First-principles data

With PBEsol ΔSCF on r2SCAN+rVV10 geometries, we obtain for a surface Ru atom (bonded to 6 Al and 4 Ru, and to O and C of the adsorbate; 0.1 Å above the adsorbate-free surface's top heavy atom; one of 2 alike) beside reacted tricarbonyl(2,3-dimethylbutadiene)ruthenium (split into C8H10O2Ru (on Al and Ru) and CO (on Ru)) on bare RuAl(110) (coverage 1.00 per nm²) (remark: its lab check passed, but had no case like this; its calibration, in a metal, may not carry over; other products may be lower) a Ru 3d5/2 core-electron binding energy (CEBE) from E_F on a scale anchored to one measured line of 278.88 eV. With PBEsol ΔSCF on r2SCAN+rVV10 geometries, we obtain for a surface Ru atom (bonded to 9 Ru; 1.2 Å below the surface's top heavy atom; one of 4 alike) of Ru(0001) surface with a 1/4 ML p(2×2) oxygen adlayer in hcp hollow sites a Ru 3d5/2 core-electron binding energy (CEBE) from E_F on a scale anchored to one measured line of 279.53 eV and a Ru 3d5/2 binding energy shift relative to the substrate peak of -0.47 eV.